First-principles data

At the HSE06 hybrid DFT level, neutral V_Ga (site 4 of 5) in ordered BaIn0.5Ga3.5 (P-4m2) (30-atom cell) shows a density of states within about 0.4 eV of the Fermi level of 0.273 states/eV per atom.

According to r2SCAN meta-GGA, neutral V_Sb in Pb2K2AsSb (P3m1) (24-atom cell) (remark: doubtful: the moment doesn't fit the electron count, so bands are partly filled on this k-mesh) has a net spin moment of the cell of 0.844 μB and a largest spin moment on one atom of 0.101 μB.

According to r2SCAN meta-GGA, the (110) surface plane of Ta2Nb5 intermetallic (I4/mmm) (9.3 Å film) has a density of states within about 0.2 eV of the Fermi level of 1.306 states/eV per atom.

At the r2SCAN meta-GGA level, As_Se (next to 3 Cd and 1 Mg) in magnesium cadmium zinc selenide MgCd6ZnSe8 (I-4m2) (1 in 16) shows a substitution energy of 2.4 eV.

At the r2SCAN meta-GGA level, the (100) surface plane of AgCu5 intermetallic (Cmmm) (10.9 Å film) shows a work function of 4.5 eV.

According to DFT (PBEsol), Ga_Si in β-ZrSi (Cmcm) (1 in 12) has a density of states within about 0.4 eV of the Fermi level of 0.317 states/eV per atom.

According to PBEsol+DMFT, Rh_Ir in iridium copper oxide Ir4Cu3O12 (Im-3) (1 in 8) has a largest lasting moment of a d shell in the paramagnet of 0.106 μB and a largest instantaneous moment of a d shell of 1.163 μB.

According to rVV10+SOC, MnAsSe4 (C2/m) has a density of states within about 0.2 eV of the Fermi level of 0.366 states/eV per atom, a largest spin moment on one atom of 2.768 μB and a largest orbital moment on one atom, in size of 0.037 μB.

At the HSE06 hybrid DFT level, neutral Sb_Ni in strontium nickel antimonide Sr3Ni4Sb4 (I-42m) (33-atom cell) shows a density of states within about 0.4 eV of the Fermi level of 0.419 states/eV per atom.

According to PET-OMat-S (machine-learned potential), CsSnSb (P63mc) has a formation energy of -0.3 eV per atom.

At the HSE06 hybrid DFT level, the sodium tantalum vanadium selenide Na2TaVSe4 (P-6m2) (remark: doubtful: the gap is so narrow that the bands may be crossed or inverted) shows a computed band gap of 0.0 eV.

According to HSEsol, the (0001) surface plane of Ti2VMo2 intermetallic (R-3m) (4.5 Å film) has a computed band gap of 0.0 eV.